DFT results

Task: estimate the DFT-r2SCAN result for a neutral missing sulfur atom (v_S) (next to 3 Hg and 1 Zn) in monoclinic HgZnSSe (#6) (simulation box of 32 atoms).
Answer: calculated max. energy gap near E_F 1.253 eV and calculated ε(lowest unoccupied) − ε(highest occupied) 1.253 eV

Q: What does DSH give for a neutral missing oxygen atom (v_O) (5-fold site) in monoclinic C2BiO3 (#12) (simulation box of 36 atoms)?
A: The calculated max. energy gap near E_F is 2.914 eV and the calculated ε(lowest unoccupied) − ε(highest occupied) is 2.914 eV.

Q: What does DFT-HSE06 give for substitutional cadmium on the bismuth site (Cd_Bi) in tetragonal Bi2O2Se (#139) (1 in every 10 substituted) (remark: doubtful: a hybrid seldom loses a moment, so this one has probably kept a false state from its start)?
A: The calculated max. energy gap near E_F is 1.473 eV, the calculated ε(lowest unoccupied) − ε(highest occupied) is 0.000 eV, the total magnetization of the cell is 0.000 Bohr magnetons and the highest spin magnetic moment among all atomic sites is 0.000 Bohr magnetons.

Q: What does DFT-HSE06 give for a neutral missing arsenic atom (v_As) (site 1 of 2) in trigonal Ga3NPAs (#156) (simulation box of 36 atoms)?
A: The calculated max. energy gap near E_F is 0.274 eV, the calculated ε(lowest unoccupied) − ε(highest occupied) is 0.274 eV and the highest spin magnetic moment among all atomic sites is 0.207 Bohr magnetons.

Q: What does DFT-HSE06 give for CaAg2O4 (I41/a)?
A: The calculated max. energy gap near E_F is 2.584 eV and the calculated ε(lowest unoccupied) − ε(highest occupied) is 2.584 eV.

Task: estimate the HSE06@PBE result for tetragonal MoPO5 (#85) (remark: doubtful).
Answer: calculated max. energy gap near E_F 2.377 eV

Task: estimate the DFT-HSE06 result for monoclinic Ga5Al3P6As2 (#8).
Answer: calculated max. energy gap near E_F 2.203 eV and calculated ε(lowest unoccupied) − ε(highest occupied) 2.203 eV

Task: estimate the GAM result for tetragonal MgZnS2 (#115) (+1.5% biaxial strain in the (001) plane).
Answer: calculated max. energy gap near E_F 2.991 eV and calculated ε(lowest unoccupied) − ε(highest occupied) 2.991 eV

Q: What does vdW-DF-cx give for an atomically thin sheet of Hf4ZrS4Se6?
A: The calculated max. energy gap near E_F is 0.727 eV and the calculated ε(lowest unoccupied) − ε(highest occupied) is 0.727 eV.

Q: What does DFT-PBEsol give for substitutional oxygen on the nitrogen site (O_N) in a sheet of HfNAt (1 in every 8 substituted)?
A: The calculated max. energy gap near E_F is 0.981 eV and the calculated ε(lowest unoccupied) − ε(highest occupied) is 0.000 eV.

Q: What does PBEsol0 give for monoclinic In2GaN3 (#9)?
A: The calculated max. energy gap near E_F is 1.941 eV and the calculated ε(lowest unoccupied) − ε(highest occupied) is 1.941 eV.

Q: What does r2SCAN+rVV10 give for neutral platinum on the tin site (Pt_Sn) (site 1 of 2) in trigonal Sn4PtSe10 (#164) (simulation box of 45 atoms)?
A: The calculated max. energy gap near E_F is 0.249 eV and the calculated ε(lowest unoccupied) − ε(highest occupied) is 0.249 eV.

Q: What does WC give for trigonal ZnO (#156)?
A: The calculated max. energy gap near E_F is 0.856 eV and the calculated ε(lowest unoccupied) − ε(highest occupied) is 0.856 eV.
As measured, ZnO (hexagonal) has a band gap of 3.3 eV (298 K, direct, approximate).

Q: What does mBEEF give for substitutional barium on the cesium site (Ba_Cs) in triclinic Cs2CaCd2Te4 (#2) (1 in every 8 substituted)?
A: The calculated max. energy gap near E_F is 1.755 eV and the calculated ε(lowest unoccupied) − ε(highest occupied) is 0.000 eV.

Q: What does r2SCAN0 give for a neutral O vacancy (2-fold site) in Hg2ZnO3 (Cmc21) (36-atom cell)?
A: The calculated max. energy gap near E_F is 1.907 eV and the calculated ε(lowest unoccupied) − ε(highest occupied) is 1.907 eV.

Task: estimate the r2SCAN+rVV10 result for monoclinic Pb3Sn2S3Te2 (#8).
Answer: calculated max. energy gap near E_F 0.733 eV and calculated ε(lowest unoccupied) − ε(highest occupied) 0.733 eV

Task: estimate the DFT (LDA) result for substitutional phosphorus on the silicon site (P_Si) (site 8 of 10) in orthorhombic SnGeSi10 (#25) (1 in every 20 substituted).
Answer: calculated max. energy gap near E_F 0.217 eV and calculated ε(lowest unoccupied) − ε(highest occupied) 0.000 eV

Q: What does DSH give for a neutral O vacancy (site 3 of 4) in Zn2GeO4 (R-3) (42-atom cell)?
A: The calculated max. energy gap near E_F is 4.585 eV and the calculated ε(lowest unoccupied) − ε(highest occupied) is 4.585 eV.
As measured, undoped Zn2GeO4 (R-3) has a band gap of 4.68 eV.

Task: estimate the M08-SO result for substitutional selenium on the sulfur site (Se_S) in orthorhombic Rb2Zn3S4 (#72) (1 in every 16 substituted).
Answer: calculated max. energy gap near E_F 5.283 eV and calculated ε(lowest unoccupied) − ε(highest occupied) 5.283 eV

Q: What does r2SCAN+D3(BJ) give for Zn2SiO4-V (Imma)?
A: The calculated max. energy gap near E_F is 3.033 eV and the calculated ε(lowest unoccupied) − ε(highest occupied) is 3.033 eV.
In the lab, Zn2SiO4 (willemite, R-3) shows a band gap of 5.4 eV.

Q: What does HSEsol give for a neutral In vacancy in Y2InAlN4 (Pm) (32-atom cell) (remark: doubtful)?
A: The calculated max. energy gap near E_F is 0.931 eV.

Task: estimate the DFT-PBEsol result for substitutional lead on the germanium site (Pb_Ge) (site 3 of 3) in triclinic K2Cu3Ge5O14 (#2) (1 in every 5 substituted).
Answer: calculated max. energy gap near E_F 0.920 eV and calculated ε(lowest unoccupied) − ε(highest occupied) 0.375 eV

Q: What does DFT-HSE06 give for substitutional germanium on the tin site (Ge_Sn) in rhombohedral Pb4SnSeTe4 (#166) (1 in every 4 substituted)?
A: The calculated max. energy gap near E_F is 0.789 eV and the calculated ε(lowest unoccupied) − ε(highest occupied) is 0.789 eV.

Task: estimate the DFT-r2SCAN result for Sb substituting for Ge (site 4 of 5) in SnGe8Si3 (C2) (1 in 24).
Answer: calculated max. energy gap near E_F 0.342 eV and calculated ε(lowest unoccupied) − ε(highest occupied) 0.000 eV